DFT results

compound, symmetry, theory, remark, heat of formation [eV/atom], expt.
IrSi, #14, r²SCAN+rVV10, doubtful: it includes the strain energy of another functional's geometry, -0.68, IrSi (Pnma): formation enthalpy = -134 kJ/mol (298 K)
Hf4PdPtNi2Si4, #6, HSE06, -, -0.92, -
Zr4NiGa, P4/mcc, MACE-MPA-0 (machine-learned potential), -, -0.38, -
W2VSnS8, #44, MACE-MPA-0 (machine-learned potential), doubtful: it includes the strain energy of another functional's geometry, -0.54, -
PtPdV6Si4, #6, MS-PBEl, doubtful: it includes the strain energy of another functional's geometry, -0.44, -
YPd2Zn4, #136, PBEsol, -, -0.54, -
Sc8Se6TeS5, P2/m, MACE-MPA-0+D3(BJ) (machine-learned potential), -, -1.76, -
CoNiAgSb4, #12, LDA, doubtful: it includes the strain energy of another functional's geometry, 0.02, -
Zr6MnBi2, P-62m, LDA, doubtful: it includes the strain energy of another functional's geometry, -0.34, -
Mg2La3Au3Sn, #38, PBEsol, -, -0.75, -
SrFeRhAs2, #119, HSE06, doubtful: it includes the strain energy of another functional's geometry, -0.50, -
GaAl2PSb2, #44, HSE06, -, -0.35, -